Task: estimate the HSE06 on r2SCAN geometries result for an O atom (bonded to 2 In and 2 Ga; 3.74 Å from the defect) at an O vacancy (charge 0; the missing O was bonded to 2 In, 1 Ga and 1 Zn; nearest metals In at 1.9 Å, Zn at 2.0 Å, Ga at 2.0 Å, In at 2.1 Å and Zn at 3.3 Å) in amorphous InGaZnO4 (remark: such values missed their lab check; a learned potential made the glass).
Answer: ¹⁷O C_Q 2.80 MHz